S on O's site in alpha-Al2O3 [R-3c] (net spin 0 μB at charge +4 and 1 μB at charge +3) was studied in DFT-r2SCAN (remark: it has rearranged away from the named sites; one charge is never the lowest (negative U); an unsure charge correction; the carrier changes its orbital on the way; such barriers missed their lab check, and real ones can be far lower), where its non-radiative electron-capture barrier by Marcus theory, starting from charge state +4 equals 0.45 eV, its hole capture barrier Eb (classical, CCD, initial charge state q = +3) equals 0.00 eV and its non-radiative hole-capture barrier by Marcus theory, starting from charge state +3 equals 0.00 eV.

Within rev-vdW-DF2, the reaction Ta(CH3OH)N* → TaN* + CH3OH* on N-terminated ε-TaN(10-11) (remark: this method missed its lab check; the barrier may be far too high, as the path may not begin at the reactant's lowest pose) is found to have a transition-state energy relative to the adsorbed reactant of 1.12 eV.

the reaction CoCp(CO)* → Co(Cp)* + CO* on Co(0001) was studied in RPBE//rev-vdW-DF2 (remark: this method puts whole depositions too far uphill), where its ΔE of reaction with adsorbates at infinite separation equals 0.03 eV.

A freestanding 0.75 nm (100) film of RuAl [Pm3̄m] (thickness 5 atomic layers, two Al-terminated surfaces, plus an ordered top-side F adlayer, areal density 5.6 at./nm², T = 300 K, I ∥ [010], resolved by atomic-sphere weights) was studied in DFT-r2SCAN, where its relative contribution of adsorbed fluorine to the ballistic conductance equals 1.2 %, its G_layer/G_total (ballistic, layer 1 from the top, Al) equals 2.6 %, its G_layer/G_total (ballistic, layer 2 from the top, Ru) equals 62.1 %, its G_layer/G_total (ballistic, layer 3 from the top, Al) equals 1.6 %, its G_layer/G_total (ballistic, layer 4 from the top, Ru) equals 30.9 % and its G_layer/G_total (ballistic, layer 5 from the top, Al) equals 1.7 %.